Computed values

crystal; space group; case; method; IP [eV]; lab value
Li2TaNbO6 (11-20) surface; R-3; 7.7 Å slab; GGA-PBEsol; 6.94; -
wurtzite InAs (10-10) surface; P63mc; 14.9 Å slab; HSE03; 5.09; InAs (F-43m): ionisation energy = 5.31 eV (photothreshold)